When the reaction Al(hfac)* + 2 F* → Al vacancy + AlF2(hfac)(g) at a top Al atom (originally bonded to 2 O and 2 F) on a-Al2O3 surface, F surface density 7.2 nm⁻² (cell area 1.11 nm²) is calculated with RPBE//r²SCAN+rVV10 (remark: not checked against measurements; one patch of a glass that a learned potential made; the surface is metastable, as it has a lower form), the etch product desorption energy is 0.80 eV. We ran rev-vdW-DF2//r²SCAN+rVV10 on the reaction Hf(OiPr)4* + 4 H* (on O) → Hf vacancy holding 4 H + Hf(OiPr)4(g) at a top Hf atom (originally bonded to 6 O) on bare monoclinic HfO2(-111) (1.31 nm² cell) (remark: not checked against measurements; crowded by its periodic images; the last uptake includes an O atom's return to its site) and found that its etch product desorption energy is 3.87 eV.